First-principles data

## Zr3Ga2 (P4/mbm), with the lattice vectors of Nb3Ga2
PBEsol results
density of states within about 0.2 eV of the Fermi level: 0.924 states/eV per atom